## gaseous InCl(NH2)2, name: diamidochloroindium
ωB97X-D3(BJ) results
ZPVE: 1.398 eV
lowest harmonic frequency: 104 cm-1
highest harmonic vibrational frequency: 3692 cm-1

## isolated Mo⁰–Ru⁰ atom pair, lowest state found, referenced to the free atoms
scalar-relativistic CCSD(T) results
remark: not checked against measurements; less sure, as one determinant describes the pair poorly
V(r = 1.1 Å): 106.5 eV
V(r = 1.4 Å): 18.40 eV
V(r = 1.5 Å): 8.262 eV
V(r = 1.6 Å): 2.352 eV
V(r = 1.8 Å): -2.513 eV
V(r = 2 Å): -3.218 eV